DFT results

Compound & Symmetry & System & Theory & Average DOS within approximately ±0.4 eV of the Fermi level [states/eV per atom] & Total energy per atom referenced to zero strain [meV/atom] & Average of the two in-plane principal stresses (tension taken as positive) [GPa] \\
\hline
Pt4Ag2InGa & P4/mmm & +2% biaxial strain in the (001) plane & r²SCAN & 0.274 & 6.351 & 3.160 \\